Simulation summary

We ran DFT-HSE06 on N on Al's site in CuAu-ordered GaAlN2 in P-4m2 and found that its transition level above valence band (-1/-2) is 3.96 eV and its transition level below conduction band (-1/-2) is 0.21 eV.

When Al2 O4 Sr1 in P63, hexagonal is calculated with DFT-r2SCAN, the energy above hull is 7 meV/atom, the cohesive energy is 6.22 eV/atom and the density is 3.55 g/cm³.

When W on Sb's site in CsSbH2Cl8 in P-1 is calculated with r2SCAN+rVV10 with HSE06 band edges (remark: further charges may be stable), the transition level above valence band (+1/0) is 1.81 eV and the transition level below conduction band (+1/0) is 1.59 eV.

We ran r2SCAN+rVV10 on the Ba2 Se4 Si1(011) surface in P21/m, monoclinic (terminated by Ba over 2 Se, from the bulk band edges) and found that its ionization potential is 4.7 eV.

When Si at infinite dilution in hexagonal close-packed Al is calculated with DFT-r2SCAN (remark: it replaces Al), the heat of solution from its element is 0.58 eV, the change of volume is -2.5 Å³ per solute atom and the strongest binding with a neighbouring vacancy is 0.05 eV.

When Ti migration by the interstitial mechanism in HfO2 in Pca21 (polar orthorhombic, charge +2, unpaired electrons: 2) is calculated with DFT-HSE06 (remark: r2SCAN's barrier changed by +0.40 eV from the smaller supercell to the larger, so it may not be converged in the cell's size; If the spin changes on the way, to 0 unpaired electrons, the barrier in r2SCAN could be as low as 2.57 eV), the migration barrier (along [0 0 1]) is 2.74 eV.

We ran r2SCAN with HSE06 band edges on S_F in Al2 Ba3 F12 in Pnnm, orthorhombic (site 4g at 0.04 0.86 0) (remark: further charges may be stable) and found that its unpaired electrons (charge +3) is 0.00, its unpaired electrons (charge +2) is 1, its unpaired electrons (charge +1) is 0.00, its unpaired electrons (charge 0) is 1 and its unpaired electrons (charge -1) is 0.00.

We ran DFT-HSE06 on the Al1 Ga1 S3(010) surface in Cc, monoclinic (terminated by Al1 Ga1 S3 over Al1 Ga1 S3, from the bulk band edges) and found that its electron affinity is 3.5 eV.

We ran r2SCAN+rVV10 with HSE06 band edges on Te on Hg's site in HgCd3Te4 in I-42m (remark: further charges may be stable) and found that its unpaired electrons (charge +2) is 0.00, its unpaired electrons (charge +1) is 1, its unpaired electrons (charge 0) is 0.00 and its unpaired electrons (charge -2) is 0.00.

We ran DFT-HSE06 on the H_i-Si_Al complex in rhombohedral perovskite LaAlO3 and found that its net spin moment (charge 0) is 0 μB.

When S_Cd in ordered Mg0.25Cd0.75S in P-43m, cubic is calculated with r2SCAN+rVV10 with HSE06 band edges, the transition level above valence band (+2/+1) is 0.24 eV, the transition level below conduction band (+2/+1) is 2.45 eV, the transition level above valence band (+1/0) is 0.93 eV, the transition level below conduction band (+1/0) is 1.77 eV, the transition level above valence band (0/-1) is 1.81 eV and the transition level below conduction band (0/-1) is 0.88 eV.

When Cu vacancy in Sr2CuO2Br in R-3m is calculated with DD-RSH-CAM, the transition level above valence band (+1/0) is 0.77 eV, the transition level below conduction band (+1/0) is 4.74 eV, the transition level above valence band (0/-1) is 2.33 eV and the transition level below conduction band (0/-1) is 3.19 eV.

When the C3 N1 Ti4(01-12) surface in R-3m, rhombohedral (terminated by half a plane of C over 2 Ti) is calculated with DFT-r2SCAN, the surface energy is 3.2 J/m2.

When Al on Ga's site next to Si on Ga's site in wurtzite GaN in P63mc is calculated with DFT-r2SCAN, the binding energy (positive if they attract) (Al_Ga(0) + Si_Ga(+1) → Al_Ga–Si_Ga(+1)) is -0.03 eV.

When Ca_i in CaHAsO4·H2O in Pbcn, orthorhombic (in the growth that favours it most) is calculated with r2SCAN+rVV10 with HSE06 band edges (remark: further charges may be stable), the formation energy with Fermi level in mid gap is 1.29 eV.

When the Co3 Cu1 O16 P4(010) surface in Pm, monoclinic (terminated by 2 O over Co2P2O4, 2 O and 2 O, from the bulk band edges) is calculated with DFT-HSE06, the ionization potential is 9.5 eV.